Simulation summary

1. a-InGaZnO<sub>4</sub> (low density, 4.75 g/cc), O atom (bonded to 1 In and 3 Zn at 1.97 to 2.12 Å), defect-free, melt-quenched sample 2: r2SCAN (remark: such values missed their lab check; a learned potential made the glass) quadrupole coupling C_Q of ¹⁷O -2.26 MHz, field-gradient asymmetry η 0.68